Task: estimate the r²SCAN+rVV10 result for a (010)-oriented surface of TaCu2CsS4 (Ama2, no. 40).
Answer: VBM depth below vacuum (semi-local functional) 4.35 eV and CBM depth below vacuum (semi-local functional) 2.04 eV

Task: estimate the r²SCAN+rVV10 result for a (010)-oriented surface of PdCs2Sb2 (Cmcm, no. 63).
Answer: VBM depth below vacuum (semi-local functional) 2.50 eV and CBM depth below vacuum (semi-local functional) 1.56 eV